DFT results

- clean (0001) surface of ruthenium, (cyclopentadienyl)tris(dimethylamido)hafnium adsorbed on a full inhibitor layer of benzenethiol (bound by PhSH → C6H5S* + ½ H2; 1.9 per nm²), 1.57 nm² supercell: rev-vdW-DF2//r²SCAN+rVV10 (remark: not checked against measurements) adsorption energy for molecular (undissociated) adsorption, negative if favorable -0.77 eV
- pristine TiN(100), MoCl5 adsorbed on a full inhibitor layer of 1,2-ethanedithiol (bound by ethanedithiol → C2H5S2* + ½ H2; 3.4 per nm²), less one molecule per cell,, 1.78 nm² supercell: r²SCAN+rVV10 (remark: not checked against measurements; the reference layer relaxed to a lower form) adsorption energy for molecular (undissociated) adsorption, negative if favorable -4.04 eV
- clean a-HfO2 surface, tetrakis(tert-butoxo)hafnium adsorbed, 1.19 nm² supercell: r²SCAN+rVV10 (remark: crowded by its periodic images; one patch of a glass that a learned potential made) adsorption energy for molecular (undissociated) adsorption, negative if favorable -3.72 eV
- bare W(110), MoO2Cl2 adsorbed on a full inhibitor layer of aniline (bound by aniline → C6H6N* + ½ H2; 2.7 per nm²), less one molecule per cell,, 1.48 nm² cell: optB88-vdW//r²SCAN+rVV10 (remark: not checked against measurements) adsorption energy for molecular (undissociated) adsorption, negative if favorable -5.20 eV
- a-SiO2 with a surface OH coverage of 4.1 per nm², HfCl4 adsorbed on a full inhibitor layer of (tert-butyl)(dimethylamino)dimethylsilane (bound by SiMe2(tBu)(NMe2) + H* → SiC6H15* + C2H7N; 2.1 per nm²), less one molecule per cell,, 1.45 nm² supercell: rev-vdW-DF2//r²SCAN+rVV10 (remark: not checked against measurements; one patch of a glass that a learned potential made; the slab has a lower form) adsorption energy for molecular (undissociated) adsorption, negative if favorable -0.85 eV